Formula & System & Theory & Shortest bond from adsorbate O to surface Ru [Å] & Longest O-C bond length within the adsorbate [Å] & C-H bond length within the adsorbate [Å] & O-H bond length within the adsorbate [Å] \\
\hline
HCOOH/Ru(0001) precovered with dmbd at a density of 1.3 nm⁻² & 1.59 nm² cell, dmbd: 2,3-dimethylbutadiene & rev-vdW-DF2 & 2.19 & 1.31 & 1.10 & 1.03 \\